DFT results

formula; space group; case; theory; remark; result
GeHI3⁻(g) → GeHI2⁻(g) + I(g); -; -; ωB97M-V//ωB97X-D3(BJ); not checked against measurements; dissociation energy at 0 K 1.29 eV
CH3CCC(CH3)O on the Co/Si-terminated (110) surface of CoSi2; -; -; r2SCAN+rVV10//rev-vdW-DF2; the same calculation in rev-vdW-DF2 missed its lab check on binding energies; "harmonic free energy of adsorption at 10 Pa and 200 °C -1.84 eV; harmonic free energy of adsorption at 10 Pa and 300 °C -1.52 eV; harmonic free energy of adsorption at 10 Pa and 400 °C -1.20 eV"
bare β-Si3N4(0001); -; Zr atom (bonded to 4 Cl, and to 3 N of the surface) of intact adsorbed ZrCl4, coverage 0.67 per nm²; HSE06 ΔSCF on r2SCAN+rVV10 geometries; "not checked against measurements; the surface is metastable, as it has a lower form; less sure, as electrons probably drifted into a level that the hole pulls down; less sure for a transition metal in a compound"; Zr 3d5/2 binding energy shift relative to Zr bonded to 4 Cl in gas-phase ZrCl4 -1.73 eV
a-In-Zn-O (cation ratio In:Zn = 1:2); -; "In atom (bonded to 5 O; 3.21 Å from the defect) at an O vacancy holding one H (charge -1; as H on metal; the missing O was bonded to 1 In and 2 Zn; nearest metals Zn at 1.8 Å, Zn at 2.0 Å, In at 2.2 Å, In at 3.2 Å and Zn at 3.3 Å)"; LAK on r2SCAN geometries; "such values missed their lab check, which had only other elements; a learned potential made the glass; it may ionize in a larger cell; metals trap two of the electrons, and in HSE06 such forms are almost never as stable as charge +1"; C_Q(¹¹⁵In) 313 MHz
gaseous Se(SH)2; -; name: bis(sulfanyl)selenium; ωB97M-V//ωB97X-D3(BJ); -; energy change of the cation on relaxation from the neutral geometry -0.78 eV
Zn and Zr co-doped wurtzite AlN (16.7% and 16.7% of cation sites, respectively); -; (0001) film, εxx = εyy = 0%, single SQS cell (Al32Zn8Zr8N48), single ferroelectric domain; r2SCAN+rVV10; not checked against measurements; "e33 piezoelectric coefficient 2.09 C/m2; e31 piezoelectric coefficient -0.68 C/m2; e15 piezoelectric coefficient -0.33 C/m2; effective e31 of a clamped film -1.65 C/m2"
Si(100)-(2×1) passivated with one H per dimer atom (two per dimer); -; etch step (*Si)2(*SiH)SiH + H2(g) → (*Si)(*SiH)SiH2 + *SiH (H2 breaking the Si-Si back bond), surface unit cell of 1.18 nm²; RPBE//r2SCAN+rVV10; not checked against measurements; "adsorption energy of the unreacted molecule (negative = exothermic) 0.07 eV; ΔE_rxn (separated reactants → product) 0.80 eV"
the reaction SiBr3CH3* → SiBr3* + CH3* on Si-terminated hexagonal MoSi2(10-11); -; -; harmonic transition-state theory on r2SCAN+rVV10//rev-vdW-DF2; "the same calculation in rev-vdW-DF2 missed its lab check on barriers; the surface itself rearranges"; log₁₀(k_−1/s⁻¹), reverse step, per site with θ = 1 for each reacting adsorbate, T = 300 °C -8.4
gas-phase dissociative ionization e⁻ + CNMe → CH2NC⁺ + H + 2 e⁻; -; parent molecule: methyl isocyanide; PBE0-D3(BJ)//ωB97X-D3(BJ); -; 0 K thermochemical limit for the reaction 13.38 eV
bare Mo(110) vs. amorphous Si3N4 (4.3 nm⁻² NH2, 4.3 nm⁻² NH); -; "initial uptake of Mo(C6H6)2 after the inhibitor aniline (100 Pa; a full layer wherever it stays), precursor partial pressure 10 Pa"; transition-state theory on optB88-vdW//r2SCAN+rVV10 (no better than guessing on published processes); "r2SCAN+rVV10 missed its lab check on sticking probabilities; first steps on ideal surfaces, not a film's selectivity; one patch of a glass that a learned potential made; the limits are for a further step that takes 1 s or no time; the slab has a lower form; this approach missed its lab check on selectivity; uptake on Mo(110) is rough; uptake on Si3N4 may be too low"; "lower bound on the uptake rate on Mo(110) relative to that on Si3N4 at 150 °C, as log10 0.1; lower bound on the uptake rate on Mo(110) relative to that on Si3N4 at 250 °C, as log10 0.1; lower bound on the uptake rate on Mo(110) relative to that on Si3N4 at 350 °C, as log10 0.1; upper estimate of log10 of the uptake rate on Mo(110) relative to Si3N4 at 150 °C 2.6; upper estimate of log10 of the uptake rate on Mo(110) relative to Si3N4 at 250 °C 2.0; upper estimate of log10 of the uptake rate on Mo(110) relative to Si3N4 at 350 °C 1.6"
crystalline InGaZnO4 (R3m) at a substitutional Nb doping level of 3.1×10²¹/cm³ (In-site fraction 25%); -; crystal with Ga and Zn in separate layers, periodic array of neutral dopants, at the undoped r2SCAN lattice, site symmetry 3m, no spin-orbit coupling; LAK on r2SCAN geometries; "not checked against measurements; another form is close in energy, and other methods may prefer it; its carriers are neither clearly free nor bound"; "mean energy of the minority-spin Nb d level in the conduction band (above the valence band edge) 4.99 eV; bottom of the minority-spin Nb d level in the conduction band (above the valence band edge) 4.44 eV; top of the minority-spin Nb d level in the conduction band (above the valence band edge) 5.78 eV; electron occupancy of the spin-down (minority) Nb d level in the conduction band 0.0 %; share on Nb of the minority-spin Nb d level in the conduction band 61 %"
the reaction TiCl4* → TiCl3* + Cl* on Si-terminated C54-TiSi2(111); -; -; optB88-vdW//rev-vdW-DF2; this method puts whole depositions too far uphill; ΔE of reaction with adsorbates at infinite separation -0.09 eV
t-ZrO2 (space group P42/nmc) with 6.25% Ce placed in adjacent cation planes in turn, the planes perpendicular to c of the polar phase; -; variable-cell relaxation to zero stress, Zr30Ce2O64 supercell; HSE06; not checked against measurements; calculated energy gap (counting any defect levels) 4.3 eV
the coincidence interface of Mo(110) with Ti-terminated TiN(111); -; matched at 14:13 surface cells, rotated by 0.8°, TiN strained by 0.2% and -2.7%; r2SCAN; "not checked against measurements; an idealized interface"; cleavage energy within the Mo, with the interfacial Mo layer remaining attached 6.05 J/m^2
neutral Al atom interacting with a neutral La atom in vacuum; -; lowest-energy electronic solution found, vs. two non-interacting atoms; scalar-relativistic r2SCAN; not checked against measurements; "interatomic potential energy U(r) at r = 0.25 Å 7722.8 eV; interatomic potential energy U(r) at r = 0.3 Å 5135.4 eV; interatomic potential energy U(r) at r = 0.35 Å 3510.6 eV; interatomic potential energy U(r) at r = 0.4 Å 2451.6 eV; interatomic potential energy U(r) at r = 0.45 Å 1767.5 eV; interatomic potential energy U(r) at r = 0.5 Å 1316.2 eV"
monoclinic HfO2; P2_1/c, #14; hafnium-site magnesium, q = -2, w/o free-carrier scattering, directional avg.; r2SCAN + T-matrix and Boltzmann transport; "this method missed its lab check on dopants that give free carriers; the defect's scattering is probably a little low; the host's anharmonic force constants fit less well than usual"; "defect concentration at which κ_latt(300 K) is 10% below its defect-free value 5.4e+19 cm⁻³; defect concentration at which κ_latt(300 K) is 50% below its defect-free value 7.8e+20 cm⁻³"
the gas-phase reaction MoOCl4 + SiCl(OSiH3)3 → Mo(OSi(OSiH3)3)Cl5; -; "second reactant: a molecular model of a chloride; surface modeled: silica"; PW6B95-D3(BJ)//ωB97X-D3(BJ); not checked against measurements; activation enthalpy at 298 K relative to the separated reactants on the singlet surface 93.5 kJ/mol
zinc blende GaN with Sc on 20.8% of the cation sites; -; stress-free, one quasi-random Ga38Sc10N48 cell; LDA; the same calculation in HSE06 missed its lab check; calculated energy gap (counting any defect levels) 2.5 eV
rutile SnO2; -; tin-site iron, charge -1, spin 5/2, about D2h symmetry, nucleus: O with 2 Sn at 2.04 Å and 1 Fe at 2.05 Å, 2.05 Å from the atom with the most spin, mean of 2 alike; PBEsol on HSE06 geometries; -; "¹⁷O isotropic hyperfine coupling constant -16.3 MHz; anisotropic ¹⁷O hyperfine coupling constant b (A∥ = a + 2b) -1.61 MHz; ¹⁷O nuclear quadrupole coupling e²Qq/h 5.92 MHz; site spin magnetisation (Voronoi-cell integration) 0.102 electrons"
wurtzite ZnO; P63mc; Hf on Zn's site, charge +2, atom: Zn with 4 O at 1.93 to 2.09 Å, 3.3 Å from the defect; PBEsol ΔSCF on r2SCAN geometries; such values missed their lab check, which had only other elements; Zn 2p binding energy shift with respect to the pristine bulk 0.99 eV
4H-SiC; -; silicon-site tungsten, 4H polytype, charge 0, spin 1, on the quasi-cubic site of Si, about C3v symmetry, nucleus: W with 4 C at 2.02 to 2.07 Å, part of the defect and with the most spin; HSE06; "transition-metal guests' couplings missed their lab check; much of the isotropic part may be the PAW potential's error; the PAW potential made test molecules' isotropic parts too large; the orbital term is left out, and may be large; the isotropic part lacks core polarization; in a test radical the isotropic part was over 25% off the all-electron value"; "principal ¹⁸³W hyperfine coupling constant (smallest in magnitude) -82.8 MHz; principal ¹⁸³W hyperfine coupling constant (second largest in magnitude) -96.3 MHz; largest-magnitude ¹⁸³W HFC principal component -96.3 MHz"
hydrogenated amorphous silicon carbonitride (SiCN:H) with 39% H (modelled as Si36N22C28H54); -; reaction Si-C + H2S → Si-SH + H-C of one molecule with one Si-C bond, at one 1.84 Å bond picked as typical, with the attacked Si bonded to 2 N and 2 C, and the leaving C to 2 H and 2 Si at angles of 106°, 113° and 114° to the bond, in the product; r2SCAN+rVV10; the glass is a bond-switching model; "partial charge of the attacked silicon from Bader analysis 2.88 e; atoms-in-molecules (AIM) net charge of the leaving carbon -0.69 e; AIM charge on the sulfur atom from the reactant molecule -0.65 e; Bader charge q(H) of the transferred atom -0.02 e"
Cu2O(100) with 5.6 bridging OH/nm² (model of native copper oxide); -; "reaction O-[C3H9Si]* + HfCl4 → O-HfCl3* + [C3H9Si]Cl at a full inhibitor layer of (dimethylamino)trimethylsilane (bound by SiMe3(NMe2) + H* → SiC3H9* + C2H7N; 2.8 per nm²), 1.43 nm² slab cell, gas phase at 10 Pa"; transition-state theory on optB88-vdW//r2SCAN+rVV10; "not checked against measurements; other bonds change too; with estimated vibrations"; "log10 of the net turnover frequency in s⁻¹ at 150 °C, neglecting competing reactions -24.0; log10 of the net turnover frequency in s⁻¹ at 250 °C, neglecting competing reactions -19.7; log10 of the net turnover frequency in s⁻¹ at 350 °C, neglecting competing reactions -16.8"
*SiH3N(C(CH3)(NCH3))(CH3) → *SiH2N(C(CH3)(NCH3))(CH3) + *H over Ru(0001); -; -; rev-vdW-DF2; "this method missed its lab check; it probably has a faster way to split; no saddle, as the path falls straight to the products; a reactant or product has no intact minimum"; apparent barrier along the proposed path, referenced to the gas-phase reactant -3.40 eV